Simulation summary

a mean-field microkinetic model on RPBE//rev-vdW-DF2 (worse than guessing on published processes) gives thermal ALD Mo on Mo(110), pulse sequence Mo(CH2CHCHCH2)3 → 1,3-cyclohexadiene (doses: 10 Pa for 2 s then 100 Pa for 10 s, with 5 s purges, chd: 1,3-cyclohexadiene) (remark: this model missed its lab check; the precursor already loosens a ligand as it lands; the model has no sink for the precursor's carbon, so any that stays limits growth; no growth of Mo, with solid Mo2C favoured; that may be false, as this functional puts deposition too far uphill) a net Mo deposition per ALD cycle at 100 °C of 0.00 atoms/nm².